1. CuLaO3 in Ama2, Ca substitutional on La (Ca_La), 1 in 8: WC net magnetic moment of the simulation cell (spin only) 1 μB, maximum local spin moment 0.364 μB
2. Al4SrO7 in C2/c, Na substitutional on Al (Na_Al) (site 1 of 2), 1 in 8: r2SCAN+rVV10 net magnetic moment of the simulation cell (spin only) 2 μB, maximum local spin moment 0.680 μB
3. BeAgVO4 in I-4, neutral Ag vacancy, 35-atom cell: PBEsol net magnetic moment of the simulation cell (spin only) 1 μB, maximum local spin moment 0.135 μB
4. AsOF in Cc, Si substitutional on As (Si_As), 1 in 12: rVV10 net magnetic moment of the simulation cell (spin only) 1 μB
5. Al5Ga2P4As3 in R3m, neutral Al vacancy defect (Vac_Al) (site 1 of 5), 42-atom cell: PBEsol+D3(BJ) (remark: doubtful: the moment doesn't fit the electron count, so bands are partly filled on this k-mesh) net magnetic moment of the simulation cell (spin only) 1.271 μB, maximum local spin moment 0.147 μB
6. HfCoF6 in Fm-3m, Fe substitutional on Co (Fe_Co), 1 in 4: HSE06 net magnetic moment of the simulation cell (spin only) 9 μB, maximum local spin moment 2.802 μB
7. InSc5Y2N8 in P4/mmm, neutral Sc vacancy defect (Vac_Sc) (site 1 of 2), 32-atom cell: PBEsol+SOC (remark: doubtful: the moment doesn't fit the electron count, so bands are partly filled on this k-mesh) net magnetic moment of the simulation cell (spin only) 0.782 μB, maximum local spin moment 0.081 μB, largest magnitude of the atomic orbital moment μL 0.001 μB
8. VTiO3 in R-3, Co substitutional on Ti (Co_Ti), 1 in 8: N12 (remark: doubtful: the moment doesn't fit the electron count, so bands are partly filled on this k-mesh) net magnetic moment of the simulation cell (spin only) 2.316 μB, maximum local spin moment 1.879 μB
9. PtLi8O6 in R-3, N substitutional on O (N_O), 4.17% N: r2SCAN+rVV10 net magnetic moment of the simulation cell (spin only) 1 μB, maximum local spin moment 0.595 μB
10. β-Sr2SiO4, Ru substitutional on Sr (Ru_Sr) (17-fold site), 1 in 8: optB86b-vdW (remark: doubtful: the run may have ended in a false, metastable or unconverged electronic or spin state) net magnetic moment of the simulation cell (spin only) 2.03 μB, maximum local spin moment 1.635 μB
11. Pt2SnTiS8 in P3m1, neutral interstitial Sn (Sn_i), 36-atom cell: optB88-vdW (remark: doubtful) net magnetic moment of the simulation cell (spin only) 0.000 μB
12. MoMgF6 in C2/m, O substitutional on F (O_F) (site 1 of 2), 1 in 24: rVV10 net magnetic moment of the simulation cell (spin only) 7 μB, maximum local spin moment 1.252 μB
13. Bi2Se3O10 in C2/c, Mg substitutional on Bi (Mg_Bi), 1 in 4: OFR2 net magnetic moment of the simulation cell (spin only) 1 μB, maximum local spin moment 0.214 μB
14. β-Y2Si2O7 in C2/m, Ag substitutional on Y (Ag_Y), 25% Ag: r2SCAN-L net magnetic moment of the simulation cell (spin only) 2 μB, maximum local spin moment 0.723 μB
15. IrKCs2H6 in Fm-3m, neutral Cs vacancy defect (Vac_Cs), 40-atom cell: mTASK net magnetic moment of the simulation cell (spin only) 1 μB, maximum local spin moment 0.253 μB
16. Al3GaIn4N8 in Pm, neutral In vacancy defect (Vac_In) (site 4 of 4), 32-atom cell: r2SCAN+rVV10 net magnetic moment of the simulation cell (spin only) 3 μB, maximum local spin moment 0.613 μB
17. wolframite-type ScNbO4 in P2/c, Fe substituting for Nb, 1 in 4: r2SCAN net magnetic moment of the simulation cell (spin only) 3 μB, maximum local spin moment 2.299 μB
18. Rb2SiH5F in I4mm, neutral F vacancy defect (Vac_F), 36-atom cell: SOGGA net magnetic moment of the simulation cell (spin only) 1 μB, maximum local spin moment 0.097 μB
19. stannite Cu2ZnGeS4 in I-42m, Co substituting for Cu, 1 in 10: SOGGA net magnetic moment of the simulation cell (spin only) 2.001 μB, maximum local spin moment 1.513 μB
20. RuScSr2O6 in R-3, neutral Li in an interstitial position (Li_i), 30-atom cell: r2SCAN+D3(BJ) (remark: not the ground state) net magnetic moment of the simulation cell (spin only) 8 μB, maximum local spin moment 1.623 μB
21. CaLiN in P42/mmc, neutral Ca vacancy defect (Vac_Ca), 24-atom cell: PBEsol+SOC (remark: doubtful) net magnetic moment of the simulation cell (spin only) 2 μB
22. Al3In4As6Sb in Cm, Pb substitutional on In (Pb_In) (site 1 of 4), 1 in 12: HISS (remark: doubtful) net magnetic moment of the simulation cell (spin only) 0.500 μB, maximum local spin moment 0.072 μB
23. K3H2F in I4/mmm, neutral K vacancy defect (Vac_K) (next to 4 F and 2 H), 30-atom cell: mBEEF net magnetic moment of the simulation cell (spin only) 1 μB, maximum local spin moment 0.067 μB
24. LuCuO2 in P63/mmc, Ti substituting for Lu, 1 in 8: r2SCAN net magnetic moment of the simulation cell (spin only) 1 μB
25. Sr3Lu4O9 in R3, Ti substituting for Lu (site 3 of 4), 1 in 8: r2SCAN+rVV10 net magnetic moment of the simulation cell (spin only) 1 μB, maximum local spin moment 0.718 μB
26. TiLa2MgO6 in P21/c, Eu substitutional on La (Eu_La), 1 in 8: r2SCAN net magnetic moment of the simulation cell (spin only) 6 μB, maximum local spin moment 6.071 μB
27. ordered Mg0.5Zn0.5O in Pmm2, Ag substitutional on Zn (Ag_Zn) (site 2 of 3), 1 in 8: LDA net magnetic moment of the simulation cell (spin only) 0.998 μB, maximum local spin moment 0.283 μB
28. alpha-V2O5 in Pmmn, Y substitutional on vanadium (Y_V), 1 in 8: MS1 net magnetic moment of the simulation cell (spin only) 0.000 μB, maximum local spin moment 0.408 μB
29. MnCoCa3O6 in R-3c, neutral Co vacancy defect (Vac_Co), 44-atom cell: r2SCAN+rVV10 net magnetic moment of the simulation cell (spin only) 23 μB, maximum local spin moment 2.870 μB
30. CoPS in Pmn21, neutral Co antisite on the S site (Co_S), 24-atom cell: mTASK net magnetic moment of the simulation cell (spin only) 3 μB, maximum local spin moment 2.319 μB
31. hexagonal LiKSO4, neutral Li vacancy defect (Vac_Li), 42-atom cell: LDA net magnetic moment of the simulation cell (spin only) 1 μB, maximum local spin moment 0.080 μB
32. AuTlS2 in P4/mbm, Co substituting for Au, 1 in 8: PBEsol (remark: doubtful: the moment doesn't fit the electron count, so bands are partly filled on this k-mesh) net magnetic moment of the simulation cell (spin only) 1.667 μB, maximum local spin moment 1.290 μB